DFT results

We ran HSE06 on La3Zn2 [Immm] and found that its average DOS within approximately ±0.2 eV of the Fermi level is 0.967 states/eV per atom.

When Ti3C2N [I4/mmm] is calculated with PBEsol, the formation energy from the elements is -1.3 eV per atom.

When MgBi2F8 [C2/m] is calculated with PET-MAD-S 1.6+D3(BJ) (machine-learned potential), the arithmetic mean of the Voigt and Reuss shear moduli is 31.24 GPa, the aggregate Young's modulus Y (VRH) is 82.45 GPa, the max. Γ phonon freq. (computed cell) is 536.8 1/cm and the Poisson's ratio (Voigt–Reuss–Hill average) is 0.319.

When Zr2SSeTe2 [P3m1] (+1% uniaxial strain along [11-20]) is calculated with r2SCAN+D3(BJ), the cell volume per atom is 28 Å³/atom.

We ran r2SCAN+rVV10 on Ti5Rh3 [Im-3m] (remark: doubtful: it includes the strain energy of another functional's geometry) and found that its formation energy from the elements is -0.6 eV per atom.

When ordered LaBr2I0.5Cl0.5 [Amm2] (pressure: 1 GPa) is calculated with DD-RSH-CAM+SOC, the theoretical smallest direct gap is 3.975 eV.

We ran r2SCAN on RhPdCuAl [F-43m] (+3% biaxial strain in the (111) plane, other dimensions held) and found that its lowest q = 0 optical phonon frequency ν_opt (minus sign if imaginary) is 150.7 1/cm.

When Mo2Sn3Sb [Fmm2] is calculated with r2SCAN (remark: without LO-TO splitting), the highest optical phonon frequency at Γ is 223 1/cm.